Crystal  Space group  Theory  Remark  net magnetic moment μ [μB/atom]
Zr11N16  P-4  r2SCAN  -  0.00
Sn$_{2}$SeS  Pmc2$_{1}$  r2SCAN+rVV10  -  0.00
LiHf$_{2}$ZrRu$_{2}$Ir$_{3}$Al$_{2}$Si  Imm2  r2SCAN  -  0.00
Ag15CuTa15NbO48  P1  r2SCANh  -  0.00
Sr4As2Se  I-42d  r2SCAN  -  0.00
tetragonal MoB  -  r2SCAN  -  0.00
LaPrF$_{6}$  P321  r2SCAN+rVV10  4f moments left out  0.00
AuIn$_{3}$P$_{2}$Te$_{2}$  P$\bar{4}$m2  r2SCAN+rVV10  -  0.00
Ac$_{2}$PoO$_{2}$  I4/mmm  r2SCAN  -  0.00
Zn$_{15}$Ni$_{13}$Co$_{2}$O$_{30}$(OH)$_{2}$  Cm  r2SCAN+U  the magnetic order is undecided  0.44
K2MgGe  Cmcm  r2SCANh  -  0.00
Bi$_{7}$As$_{9}$O$_{23}$  P1  r2SCAN+rVV10  -  0.00